Within RPBE//r²SCAN+rVV10, the etch step Cl2(g) → Cl (on the site's neighbour Si and the site's own Sn) + Cl (on the site's own Sn), with the surface's Si-Sn (the named bond) parted (the first reaction of Cl2 near the Sn-Si back bond of (*Si)2SnCl2; once the site has reacted with 1 Cl2; Sn in place of the reacting Si atom) on Si(100)-(2×1), with one Cl on each dimer atom (1.18 nm² cell) (remark: r2SCAN+rVV10 missed its lab check on barriers; a higher saddle may lie on the way; another bond may react more easily; includes the strain of a crowded layer) is found to have an intrinsic activation barrier (referenced to the adsorbed reactants) of 1.48 eV, a relative TS energy (separated reactants = 0) of 1.58 eV, a reverse barrier of 2.47 eV and an overall energy barrier (largest rise from any state to a later one) of 1.58 eV. The reaction O-SiH2(NEt2)* + NH3 → O-SiH(NH2)(NEt2)* + H2 (co-reactant's ligand exchange; following O-H* + SiH2(NEt2)2 → O-SiH2(NEt2)* + HNEt2; the grafted Si is bonded to one O of the surface) on (101)-oriented alpha-cristobalite SiO2 with a silanol number of 4.9 OH/nm2 (all single silanols) (periodic cell with a 1.63 nm² cross section) was studied in rev-vdW-DF2//r²SCAN+rVV10 (remark: r2SCAN+rVV10 missed its lab check on barriers; a higher saddle may lie on the way), where its transition-state energy above the adsorbed reactants equals 1.35 eV, its relative energy of the TS (separated reactants = 0) equals 0.69 eV and its reverse energy barrier from the product state before desorption equals 1.40 eV. The etch step (*AsCl)(*Cl)GaCl2 → the surface without it + GaCl3(g) (GaCl3 leaving; once the site has reacted with 3 Cl2) on (110) face of GaAs with no preadsorbed species (periodic slab with a lateral area of 1.35 nm²) was studied in rev-vdW-DF2//r²SCAN+rVV10 (remark: not checked against measurements; no saddle was found), where its activation energy barrier equals 0.92 eV and its overall activation energy (maximum energy rise from any state to any later state, desorption included) equals 0.92 eV. The ligand transfer O* + BBr3 → O-BBr2* + Br*, which hands Br to a top Hf atom (originally bonded to 6 O) on clean m-HfO2(-111) (lateral cell area of 1.31 nm²) was studied in rev-vdW-DF2//r²SCAN+rVV10 (remark: not checked against measurements; a higher saddle may lie on the way), where its ΔE‡ relative to the adsorbed state equals 0.28 eV.